{"compound": "tetragonal TiSrO3", "space_group": "I4/mcm", "system": "Ni at the Ti position, charge -1, spin 1/2, about C1 symmetry, nucleus: O with 1 Ni at 1.92 Å, 1 Ti at 1.92 Å and 4 Sr at 2.66 to 2.79 Å, 1.92 Å from the atom with the most spin", "method": "DD-PBE0 on HSE06 geometries", "remark": "some of the distortion may be the host's own", "isotropic ¹⁷O hyperfine coupling a [MHz]": -11.1, "axial ¹⁷O hyperfine coupling b (A∥ = a + 2b) [MHz]": 0.99, "quadrupole coupling eQVzz/h of ¹⁷O [MHz]": -5.13, "net spin on the atom (in its Voronoi cell) [electrons]": -0.014}
{"compound": "monoclinic HfO2", "space_group": "P21/c", "system": "Lu on Hf's site next to Lu on Hf's site, charge -1, spin 1/2, about C1 symmetry, nucleus: O with 2 Hf at 2.01 to 2.03 Å and 1 Lu at 2.25 Å, 2.79 Å from the atom with the most spin", "method": "PBEsol on HSE06 geometries", "remark": "this charge is never the stable one", "isotropic ¹⁷O hyperfine coupling a [MHz]": -2.61, "axial ¹⁷O hyperfine coupling b (A∥ = a + 2b) [MHz]": -8.47, "quadrupole coupling eQVzz/h of ¹⁷O [MHz]": 1.15, "net spin on the atom (in its Voronoi cell) [electrons]": 0.053}